Calculated properties

| Formula | Space group | Theory | Magnetic moment [μ_B/atom] |
|---|---|---|---|
| FeSi2 | Fm-3m | PBE | 0.1 |